| Crystal | Symmetry | System | expt. | Method | Remark | Result |
|---|---|---|---|---|---|---|
| TlGaPAs | Pmm2 | +2% uniaxial strain along [001], other dimensions held | - | DFT (PBEsol) | - | average nearest-neighbor distance 2.482 Å; shortest center-to-vertex distance in the Ga coordination polyhedron 2.419 Å; largest Ga–ligand distance in the first coordination shell 2.483 Å |
| orthorhombic Sn$_5$ZrCr$_4$O$_{15}$ | Cmm2, orthorhombic | - | - | PBE+U | - | atomic volume 13.3 A^3/atom |
| cubic TiO | Fm$\bar{3}$m, cubic | - | - | DFT (PBE) | without LO-TO splitting | highest optical phonon frequency at Γ 389 1/cm |
| tetragonal perovskite BaTiO$_3$ | - | -1.5% biaxial strain in the (001) plane | unstrained BaTiO3 (tetragonal, P4mm): a = 3.994, c = 4.038 Å (powder, X-ray diffraction) | DFT (PBEsol) | doubtful | cell parameter along the c axis 4.124 Å; perpendicular strain ε$_⊥$ along the (001) normal 2.160 % |
| monoclinic GeSi$_5$ | C2/m, monoclinic | +3.6% biaxial strain in the (100) plane | - | DFT (PBEsol) | - | calculated electronic band gap 0.00 eV |
| tetragonal Cs$_2$PbSnCl$_6$ | P4/m, tetragonal | -3% uniaxial strain along [110], other dimensions held | - | PET-OMAD-S+D3(BJ) (machine-learned potential) | - | E$_{strained}$ − E$_{unstrained}$ 4.005 meV atom⁻¹; applied uniaxial stress (σ > 0 for tension) -1.339 GPa |
| CuAu-ordered Ga$_{0.5}$In$_{0.5}$P | P$\bar{4}$m2, tetragonal | +1.6% biaxial strain in the (001) plane | - | DFT-LDA | - | E$_{strained}$ − E$_{unstrained}$ 3.883 meV atom⁻¹; avg. in-plane stress (+ = tension) 1.745 GPa |
| monoclinic PbSnSSe | Pm, monoclinic | -3% biaxial strain in the (001) plane | - | rev-vdW-DF2 | doubtful: the gap is so narrow that the bands may be inverted | conduction-band effective mass 0.23 mₑ |